* HgZn3STe3 (Amm2), (010) surface, 17.0 Å film: r2SCAN+rVV10 surface energy per unit area 0.47 J/m²
* FeAuSb<sub>4</sub> (No. 10), (110) face, 9.4 Å film: r²SCAN surface energy per unit area 0.60 J/m²